First-principles data

[GGA-PBEsol] Mn8Co (100) surface (I4/mmm, #139), 11.0 Å thick layer (remark: doubtful): average nearest-neighbor distance = 2.393 Å, z_max − z_min of the slab's atomic positions = 9.909 Å, smallest interatomic separation = 2.361 Å
[HSE] NiAu2Sn4 (001) surface (C2/m, #12), 11.5 Å thick layer (remark: doubtful: it includes the strain energy of another functional's geometry): surface energy per unit area = 0.86 J/m^2
[vdW-DF-C09] Au3Zn (R-3m), Pt substituting for Au (next to 9 Au and 3 Zn), 3.7% Pt: DOS near EF (about ±0.4 eV) = 0.276 states/eV per atom
[rVV10] NbSnS3Se (P3m1, #156), As-on-S substitution (site 6 of 6), substitution level 1/18: DOS near EF (about ±0.4 eV) = 0.380 states/eV per atom
[rev-vdW-DF2] PtTiNb2S8 (P3m1): DOS near EF (about ±0.4 eV) = 0.376 states/eV per atom
[r2SCAN+rVV10] SnTiO3 (010) surface (P21/m, #11), 7.5 Å thick layer: surface energy per unit area = 0.70 J/m^2
[SevenNet-l3i5 (machine-learned potential)] YbCr2Si2 (I4/mmm): V/N = 15.9 Å^3/atom
[HSE] MoPd9Ag2 (P4/mmm, #123), Mg-on-Ag substitution, substitution level 1/4: energy of substitution = -2.12 eV
[r²SCAN] Zr3Fe2Au, (101)-oriented film, thickness ≈ 9 Å, indices referred to the ordered cell, Ru substituted for the outermost Fe: DOS near EF (about ±0.2 eV) = 0.659 states/eV per atom, electron spin polarization in an energy window around EF = 9.60 %, highest spin moment of any atom = 2.299 μ_B
[EAM (force field)] CuAl5 (110) surface (Pmmm, #47), 9.0 Å thick layer: surface energy per unit area = 0.94 J/m^2
[DFT-LDA] La2CuSi (11-20) surface (R3m, #160), 8.4 Å thick layer (remark: doubtful: it includes the strain energy of another functional's geometry): surface energy per unit area = 1.15 J/m^2
[GGA-PBEsol] Hf2Ni4ZnGa (11-20) surface (P-3m1, #164), 10.1 Å thick layer: workfunction = 4.50 eV